{"formula": "ordered WSe0.5Te1.5", "sg": "P-3m1, No. 164", "case": "neutral Te_i, 48-atom simulation cell, with respect to the elemental phases", "xc": "SevenNet-l3i5 (machine-learned potential)", "remark": "doubtful: it includes the strain energy of another functional's geometry", "formation energy [eV]": 2.08}